Calculated properties

transition state for B penetration into the Si-terminated PtSi(011) surface, cell axes b < a < c, 1.3 B per nm², linking the favoured site ≤ 2.37 Å deep and the favoured site 2.37–4.73 Å deep
functional: rev-vdW-DF2
B vib. freq. (fixed host, lower of 2 modes ⊥ to path): 583 cm⁻¹
B vib. freq. (fixed host, higher of 2 modes ⊥ to path): 815 cm⁻¹

subsurface interstitial B under the Rh(110) surface, 1.6 B atoms/nm², most stable site 2.15 to 4.3 Å deep
functional: rev-vdW-DF2
lowest of the three B normal-mode frequencies in a rigid host: 635 cm⁻¹
middle of the three vibrational frequencies of B (host atoms fixed): 638 cm⁻¹
B vib. freq. (fixed host, max. of 3 modes): 638 cm⁻¹